With HSE, we obtain for Ge(111)/Y₃Ge₅(0001) heterointerface with B atoms occupying Ge sites (2D concentration of 1.2×10¹⁴ atoms per cm²) (remark: a coarse k-mesh; an idealized interface; the same calculation in r2SCAN failed its lab check) a Schottky barrier height change for electrons relative to the clean interface of 0.42 eV.